crystal	symmetry	measured	functional	remark	formation energy [eV/atom]
ytterbium indium carbide Yb3InC	Pm-3m, No. 221	-	DFT (r2SCAN)	-	-0.2
CsRbRuCl4Br2	I-4m2, No. 119	-	DFT-PBEsol	-	-1.3
barium thallium niobium oxide Ba2TlNbO6	R-3, No. 148	-	DFT (LDA)	doubtful: it includes the strain energy of another functional's geometry	-2.7
NiAs-type TiS	-	formation enthalpy = -269 kJ/mol, or -1.39 eV/atom (hexagonal, 298 K)	SevenNet-0 (machine-learned potential)	-	-1.4
Li2InAsI6	R-3, No. 148	-	DFT-PBEsol	-	-0.8
Nb2Co4AlGa intermetallic	I-4m2, No. 119	-	DFT-PBEsol	-	-0.3
Mn2FePtPd2 intermetallic	P4mm, No. 99	-	WC	not the ground state; doubtful: it includes the strain energy of another functional's geometry	-0.1
Mn2CuSnS4	I-42m	-	DFT (r2SCAN)	doubtful: it includes the strain energy of another functional's geometry	-0.7
calcium gold arsenide CaAuAs	I41md, No. 109	-	r2SCAN+D3(BJ)	doubtful: it includes the strain energy of another functional's geometry	-0.9
CoPt2Cu intermetallic	P4/mmm, No. 123	-	WC	-	-0.1
n = 2 Ruddlesden–Popper Ba3Hf2S7	-	-	DFT (r2SCAN)	-	-2.2
PdAgGa2 intermetallic	P4/mmm, No. 123	-	r2SCAN+SOC	-	-0.2
V3Co2Pt	P4/mmm	-	MS-PBEl	-	-0.3
lead copper oxide PbCu2O3	Cmmm, No. 65	-	hybrid DFT (HSE06)	doubtful: it includes the strain energy of another functional's geometry	-0.5
Pb2Sn2SeS3	I4/mmm, No. 139	-	PET-MAD-S 1.6 (machine-learned potential)	-	-0.6
K2TeAt6	I4/m, No. 87	-	DFT (r2SCAN)	-	-1.0